Calculated properties

monoclinic FeMgLiO3 (C2), neutral missing Li atom, 36-site supercell, all Δμ = 0 relative to the elemental phases by DFT (r2SCAN) -> E_form 3.9 eV
(010) orthorhombic CoMnB2 surface (Pmc2_1), 4.0 Å thin film by DFT-PBEsol -> density of states within about 0.2 eV of the Fermi energy 0.313 states/eV per atom, maximum local spin moment 3.017 Bohr magnetons
(010) monoclinic Cd3SSeTe surface (Cc), 7.5 Å thin film by DFT (r2SCAN) -> CBM depth below vacuum 4.0 eV
SrPbSe2 (R-3m), (11-20) surface, 4.4 Å film by DFT-PBEsol -> specific surface energy 0.4 J/m2
trigonal Sn2Zn2CaBa (P-3m1) by DFT (r2SCAN) -> calculated E_gap 0.0 eV
tetragonal Ga4PBi2Sb (P-42m) by DFT-PBEsol -> aggregate compressional wave velocity VP 3.692 km/s, S-wave velocity of the polycrystalline material 2.047 km/s, θD from the mean sound velocity 224.6 K
(100) tetragonal ScSr2O3Cl surface (P4/nmm), 8.1 Å thin film by hybrid DFT (HSE06) -> average nearest-neighbor distance 2.268 angstrom, film thickness t from the outermost nuclear positions 6.723 angstrom, minimum interatomic distance 1.944 angstrom
Nb6C3N (R3), B substituting for C (site 1 of 3), 1 in 12 by hybrid DFT (HSE06) -> density of states within about 0.4 eV of the Fermi energy 0.367 states/eV per atom
monoclinic Ni10Mg2As3P (C2) by HSE03 -> density of states within about 0.4 eV of the Fermi energy 0.437 states/eV per atom
rhombohedral Al6InSb7 (R3m) by DFT-PBEsol -> calculated largest gap near EF 0.830 eV, calculated HOMO-LUMO gap 0.830 eV
tetragonal MnLu2Se4 (I4_1/amd), Hf incorporated on the Lu sublattice, substitution level 1/8 by TM (remark: doubtful: the moment doesn't fit the electron count, so bands are partly filled on this k-mesh) -> total magnetic moment per cell 19.22 Bohr magnetons, maximum local spin moment 4.247 Bohr magnetons
hexagonal Sr5As3 (P6_3/mcm), Ge incorporated on the As sublattice, substitution level 1/12 by HISS -> density of states within about 0.4 eV of the Fermi energy 0.196 states/eV per atom